| Formula | Space group | Functional | Remark | Result |
|---|---|---|---|---|
| Zr2Ta3Nb3O12 | P1 | r²SCAN | - | m_h* (harmonic average over directions) 2.600 mₑ; maximum zone-centre vibrational frequency of the computational cell 778.5 cm^-1; energy relative to the composition-weighted average of ZrNb3O6 and ZrTa3O6 in their R-3 forms -3.902 meV per atom |
| Ba2CaSnTe4 | P2/m | AM05 | doubtful | m_h* (harmonic average over directions) 0.635 mₑ |
| AgAlSiTe4 | I-4 | PBEsol | - | m_h* (harmonic average over directions) 0.247 mₑ; Hill-averaged shear modulus G_H 19.24 GPa; Hill-averaged Young's modulus 48.53 GPa; C11 49.39 GPa; C12 23.37 GPa |
| Ba5S4Se | C2/m | r²SCAN | - | m_h* (harmonic average over directions) 0.628 mₑ |
| Rb2CaCl4 | I4/mmm | vdW-DF-cx | - | m_h* (harmonic average over directions) 2.485 mₑ; Hill-averaged shear modulus G_H 11.43 GPa; Hill-averaged Young's modulus 29.58 GPa; C11 57.24 GPa; C12 5.39 GPa |
| Ba2SnOS3 | Immm | MS-PBEl | doubtful | m_h* (harmonic average over directions) 1.447 mₑ |
| Zn3InAlSeS5 | R3 | optB88-vdW | - | m_h* (harmonic average over directions) 0.757 mₑ; energy relative to the composition-weighted average of Zn3InAlSe6 and Zn3InAlS6 in their R3 forms 4.826 meV per atom |
| KBTiO4 | I-4 | r²SCAN | doubtful | m_h* (harmonic average over directions) 2.151 mₑ |
| ScSbS2F2 | Pmn2_1 | rVV10 | doubtful | m_h* (harmonic average over directions) 1.023 mₑ |
| SnPtO4 | I4_1md | PBEsol | - | m_h* (harmonic average over directions) 2.017 mₑ |
| Cu2Al2Te2SeS | P1 | PBEsol | - | m_h* (harmonic average over directions) 0.306 mₑ; Hill-averaged shear modulus G_H 28.76 GPa; Hill-averaged Young's modulus 75.64 GPa; maximum zone-centre vibrational frequency of the computational cell 392.2 cm^-1; energy relative to the composition-weighted average of Cu2Al2SeS3 and Cu2Al2Te3Se in their C2 forms 15.77 meV per atom; polycrystalline Poisson's ratio ν (Hill average) 0.315 |
| RbIn4I5 | I4/m | PBEsol | - | m_h* (harmonic average over directions) 0.453 mₑ; Hill-averaged shear modulus G_H 6.06 GPa; Hill-averaged Young's modulus 16.17 GPa; C11 36.00 GPa; C12 9.74 GPa |
| NaInS2 | P3m1 | r²SCAN | doubtful | m_h* (harmonic average over directions) 0.752 mₑ |
| FrInSe2 | R-3m | r²SCAN+D3(BJ)-ATM | - | m_h* (harmonic average over directions) 0.602 mₑ |
| SnPb3Se3Te | R3m | r²SCAN+SOC | doubtful | m_h* (harmonic average over directions) 0.416 mₑ |
| NaLiBeS2 | Ima2 | optB88-vdW | doubtful | m_h* (harmonic average over directions) 1.138 mₑ |
| Li2HgPbTe4 | I-42m | r²SCAN | doubtful: the gap is so narrow that the bands may be inverted | m_h* (harmonic average over directions) 0.146 mₑ |
| YNbO4 | Cmcm | TASK | doubtful | m_h* (harmonic average over directions) 2.234 mₑ |
| MnHfF6 | R-3 | HSE06 | doubtful | m_h* (harmonic average over directions) 1.636 mₑ |
| Hf2ZrS4Se2 | P3m1 | rVV10 | - | m_h* (harmonic average over directions) 0.317 mₑ; Hill-averaged shear modulus G_H 24.18 GPa; Hill-averaged Young's modulus 59.89 GPa; C11 127.0 GPa; C12 26.51 GPa |
| CdBe3SeTe3 | Amm2 | PBEsol+D3(BJ) | - | m_h* (harmonic average over directions) 0.289 mₑ; Hill-averaged shear modulus G_H 30.33 GPa; Hill-averaged Young's modulus 78.27 GPa; polycrystalline Poisson's ratio ν (Hill average) 0.290; speed of sound (longitudinal, polycrystalline) 4.316 km s⁻¹ |
| Pb3Zr2SnO9 | P3m1 | LDA | - | m_h* (harmonic average over directions) 0.959 mₑ |
| ZnThBr6 | C2/m | TASK | - | m_h* (harmonic average over directions) 1.736 mₑ |
| Cs3Rb3Cl2Br4 | C2 | r²SCAN+D3(BJ) | doubtful | m_h* (harmonic average over directions) 1.925 mₑ |